Simulation summary

formula	system	functional	remark	Zr 3d5/2 core-level binding energy (CLBE, from the surface's pre-adsorption vacuum level, aligned to one measured peak) [eV]
OH-terminated m-ZrO₂(1̄11) (4.5 bridging OH nm⁻²)	surface Zr atom (bonded to 6 O and H; 1.3 Å below the adsorbate-free surface's top heavy atom) beside intact adsorbed SiH2Cl2, surface coverage 0.75 nm⁻²	PBEsol ΔSCF on r²SCAN+rVV10 geometries	its lab check passed, but had no case like this; its calibration, in a metal, may not carry over; at best metastable, as a reacted form is lower; a bond of the surface opens; less sure for a transition metal in a compound	186.00